Computed values

crystal  symmetry  case  theory  result
vanadium disulfide  Pa-3, #205  collinear uudd ordering  hybrid DFT (HSE06)  theoretical smallest valence-to-conduction band gap at the same k-point 1.965 eV; largest local magnetic moment (spin contribution) 2.450 μ_B; total energy difference ΔE relative to the FM-initialised state 80.64 meV per V atom
YCdAsO  P4/nmm, #129  -  hybrid DFT (HSE06)  theoretical smallest valence-to-conduction band gap at the same k-point 1.559 eV; harmonic average of the effective mass of holes over crystal directions 0.386 m0